Calculations on a two-dimensional crystal of ordered In0.5Ga0.5Se (space group R3m) (3 layers) with MACE-MPA-0+D3(BJ) (machine-learned potential) yield a cleavage energy of 0.33 J/m².
With DFT (LDA), we obtain for a sheet of TlGaTeS (space group R3m) (1 layer) (remark: doubtful: it includes the strain energy of another functional's geometry) a cleavage energy of 0.24 J/m².
Calculations on a two-dimensional crystal of TiGePTe2 (space group R3m) (3 layers) with PBE+D3(BJ) yield a cleavage energy of 0.60 J/m².
Calculations on a two-dimensional crystal of SnZr2HfSe8 (space group C2/m) (1 layer) with r²SCAN+rVV10 yield a cleavage energy of 0.28 J/m².